Calculated properties

Calculations on Ag in the Σ5 (001) twist grain boundary of FCC Ir (A = 0.74 nm² per solute) with RPBE (remark: the same calculation in r2SCAN missed its lab check) yield a segregation energy at the most stable site, relative to a substitutional site in bulk Ir (negative = favorable segregation) of -0.85 eV.